Simulation summary

We ran HSE06 on W on Si's site in 3C-SiC [F-43m] (net spin 0 μB at charge +2 and 1 μB at charge +1) (remark: such values missed their lab check) and found that its relaxation energy in charge state +2, from the equilibrium geometry of charge state +1 is 0.33 eV, its mean number of phonons emitted (Huang–Rhys factor) on relaxing in charge state +2 from the charge +1 geometry is 3.8, its energy of the effective phonon mode at charge +2, 1D configuration coordinate for the +2/+1 transition is 78 meV, its relaxation energy in charge state +1, from the equilibrium geometry of charge state +2 is 0.32 eV, its mean number of phonons emitted (Huang–Rhys factor) on relaxing in charge state +1 from the charge +2 geometry is 3.8 and its energy of the effective phonon mode at charge +1, 1D configuration coordinate for the +2/+1 transition is 77 meV.